Calculations on rutile SnO2 in P42/mnm with r2SCAN for the defects, against the other code's G0W0 band edges yield a p-type doping limit above the G0W0 VBM of 1.01 eV and an n-type dopability limit E_C − E_F (E_C from one-shot GW) of -2.48 eV. Calculations on BeGeN2 in I-42d with r2SCAN for the defects, against the other code's G0W0 band edges yield a p-type doping limit above the G0W0 VBM of 1.63 eV and an n-type dopability limit E_C − E_F (E_C from one-shot GW) of 1.32 eV. Calculations on ScOF in P21/m with r2SCAN for the defects, against the other code's G0W0 band edges yield a p-type doping limit above the G0W0 VBM of 2.33 eV and an n-type dopability limit E_C − E_F (E_C from one-shot GW) of 1.36 eV.